crystal & symmetry & case & functional & remark & result \\
\hline
Ta2Nb2AsBi3 & Pmm2 & - & HSEsol & - & density of states within about 0.2 eV of the Fermi level 0.202 states/eV per atom \\
Ti$_{2}$InC MAX phase & - & biaxially strained by +1.2% in the (10$\bar{1}$0) plane & rev-vdW-DF2 & - & density of states within about 0.2 eV of the Fermi level 0.327 states/eV per atom \\
Pd3Si2 & R-3m & -1.2% biaxial strain in the (0001) plane & PBEsol & - & density of states within about 0.2 eV of the Fermi level 0.465 states/eV per atom; mean in-plane stress, positive in tension -3.477 GPa \\
intermetallic AlZr$_{2}$Ti & P4/mmm & - & PBEsol & - & density of states within about 0.2 eV of the Fermi level 1.050 states/eV per atom; mean Fermi velocity 3.357 10⁵ m/s; Drude plasma energy (mean over directions) 4.819 eV; Drude plasma energy (in the basal plane) 4.981 eV; Drude plasma energy (along c) 4.478 eV; resistivity times mean free path, ρλ (mean over directions) 8.863 10⁻¹⁶ Ω m² \\
ZnSbTe & Pmn2$_{1}$ & - & AM05 & - & density of states within about 0.2 eV of the Fermi level 0.387 states/eV per atom \\
Al2W5 & R-3m & - & LDA & - & density of states within about 0.2 eV of the Fermi level 0.746 states/eV per atom \\
Ni$_{4}$SiAs$_{3}$ & P$\bar{6}$m2 & - & HSE12s+SOC & - & density of states within about 0.2 eV of the Fermi level 0.265 states/eV per atom \\
tin cadmium sulfide SnCdS$_{2}$ & P4/mmm & - & mBEEF & - & density of states within about 0.2 eV of the Fermi level 0.147 states/eV per atom \\
MgZr3N & Pm-3m & on the lattice of MgTi3N & vdW-DF & - & density of states within about 0.2 eV of the Fermi level 0.378 states/eV per atom \\
ZrAgPdAl & I-4m2 & on the lattice of ZrRhPdAl & r²SCAN & - & density of states within about 0.2 eV of the Fermi level 0.412 states/eV per atom; mean Fermi velocity 3.683 10⁵ m/s; Drude plasma energy (mean over directions) 3.271 eV; Drude plasma energy (in the basal plane) 3.530 eV; Drude plasma energy (along c) 2.678 eV; resistivity times mean free path, ρλ (mean over directions) 21.31 10⁻¹⁶ Ω m² \\
titanium copper germanide TiCuGe & P4/nmm & - & OFR2 & - & density of states within about 0.2 eV of the Fermi level 0.480 states/eV per atom \\
calcium copper fluoride CaCuF$_{6}$ & R$\bar{3}$ & biaxially strained by -0.8% in the (0001) plane & r²SCAN & doubtful: the average over energy may be far from the value at the Fermi level itself, and can even change the other way & density of states within about 0.2 eV of the Fermi level 0.639 states/eV per atom \\
Mo4CoSi & I422 & - & GAM & - & density of states within about 0.2 eV of the Fermi level 0.980 states/eV per atom \\
barium copper phosphide BaCu$_{4}$P$_{2}$ & Cmmm & - & HSE06 & - & density of states within about 0.2 eV of the Fermi level 0.261 states/eV per atom \\
rutile OsO$_{2}$ & - & - & r²SCAN+SOC & - & density of states within about 0.2 eV of the Fermi level 0.390 states/eV per atom \\
intermetallic HfZn & P4/nmm & - & HSE06 & - & density of states within about 0.2 eV of the Fermi level 0.505 states/eV per atom; mean Fermi velocity 4.642 10⁵ m/s \\
Hf2PtH2 & I4/mmm & - & PBEsol & - & density of states within about 0.2 eV of the Fermi level 0.632 states/eV per atom; shear modulus (Hill average) 41.62 GPa; Young's modulus (Hill average) 115.4 GPa; elastic constant C11 210.2 GPa; elastic constant C12 128.8 GPa; elastic constant C13 156.4 GPa \\
La3As2Bi & P-3m1 & - & HSEsol & - & density of states within about 0.2 eV of the Fermi level 0.112 states/eV per atom \\
barium zinc copper phosphide Ba$_{2}$ZnCuP$_{2}$ & P$\bar{6}$m2 & - & r²SCAN+rVV10 & - & density of states within about 0.2 eV of the Fermi level 0.409 states/eV per atom; spin polarisation near the Fermi level -8.72 %; largest spin moment on one atom 0.055 μB \\
iron aluminum germanide Fe$_{6}$AlGe & P4/mmm & - & HSE06 & doubtful: it relaxed to a cell whose proportions differ from the given one's by over 8% & density of states within about 0.2 eV of the Fermi level 0.448 states/eV per atom; spin polarisation near the Fermi level -48.63 %; largest spin moment on one atom 3.135 μB \\
RuCoGa2 & P4/mmm & - & r²SCAN+rVV10 & - & density of states within about 0.2 eV of the Fermi level 0.369 states/eV per atom; mean Fermi velocity 5.754 10⁵ m/s \\
intermetallic ZrTaHf$_{2}$ & Fm$\bar{3}$m & - & SCAN+rVV10 & - & density of states within about 0.2 eV of the Fermi level 1.746 states/eV per atom; mean Fermi velocity 3.771 10⁵ m/s \\
PtNiGe$_{2}$Si$_{2}$ & R$\bar{3}$m & +1.2% [0001] uniaxial strain & HISS & - & density of states within about 0.2 eV of the Fermi level 0.249 states/eV per atom; energy relative to the unstrained cell 0.903 meV/atom; uniaxial stress, positive in tension 1.274 GPa \\
intermetallic Mg$_{2}$Pd$_{3}$Ga & P$\bar{3}$m1 & using the Mg$_{2}$Pd$_{3}$Sn cell parameters & OFR2 & - & density of states within about 0.2 eV of the Fermi level 0.414 states/eV per atom \\
Nb5W & C2/m & - & r²SCAN & - & density of states within about 0.2 eV of the Fermi level 1.190 states/eV per atom \\
yttrium chromium nitride Y$_{2}$CrN & R$\bar{3}$m & biaxially strained by +1.5% in the (0001) plane & HSE12s & - & density of states within about 0.2 eV of the Fermi level 0.327 states/eV per atom; spin polarisation near the Fermi level 14.74 %; largest spin moment on one atom 4.488 μB; energy relative to the unstrained cell 5.409 meV/atom; mean in-plane stress, positive in tension 2.819 GPa \\
Hf3Zn2In & P4/mmm & - & optB88-vdW & - & density of states within about 0.2 eV of the Fermi level 0.779 states/eV per atom \\
intermetallic Cd$_{2}$HfZn$_{3}$ & P4/mmm & using the Mg$_{2}$HfZn$_{3}$ cell parameters & WC & - & density of states within about 0.2 eV of the Fermi level 0.311 states/eV per atom \\
ordered Hf$_{0.5}$Ti$_{0.5}$Se$_{2}$ & P2/m & biaxially strained by +2% in the (100) plane & LDA & - & density of states within about 0.2 eV of the Fermi level 0.261 states/eV per atom; energy relative to the unstrained cell 6.956 meV/atom; mean in-plane stress, positive in tension 2.634 GPa \\
Ti3NbRu4 & P4/mmm & - & HISS & - & density of states within about 0.2 eV of the Fermi level 0.192 states/eV per atom \\
intermetallic Mg$_{4}$IrNiIn$_{2}$ & P$\bar{6}$m2 & - & optB88-vdW & - & density of states within about 0.2 eV of the Fermi level 0.544 states/eV per atom \\
molybdenum ruthenium silicide MoRu$_{5}$Si$_{4}$ & P4/mmm & - & PBEsol & doubtful & density of states within about 0.2 eV of the Fermi level 0.267 states/eV per atom \\